| formula | method | remark | result |
|---|---|---|---|
| the gas-phase ion-pair formation e⁻ + W(NH2) → W⁺ + NH2⁻ + e⁻ | B2GP-PLYP-D3(BJ)//ωB97X-D3(BJ) | not checked against measurements; a ground state's spin is unsure | reaction threshold energy from thermochemistry at 0 K 10.84 eV |
| one Ar atom on free-standing graphene with a divacancy whose 4 rim atoms are replaced by N | rev-vdW-DF2 on r2SCAN+rVV10 geometries | r2SCAN+rVV10 missed its lab check on the few such cases measured | physisorption energy (negative if bound) -0.117 eV |